Simulation summary

## wurtzite zinc oxide, neutral interstitial O (O_i), 36-atom cell
HSE06@PBE results
theoretical largest energy gap near the Fermi level: 2.268 eV
theoretical energy separation between the highest filled and lowest empty states: 2.268 eV
experimental value: undoped ZnO (wurtzite, P63mc): band gap 3.35 eV (300 K, direct)

## Li3LaBi2, thin (10-10)-oriented layer, about 12 Å thick
hybrid DFT (HSE06) results
remark: doubtful: the step to a band edge, which was taken from another method's bands, may not hold here
theoretical band-gap energy: 0.33 eV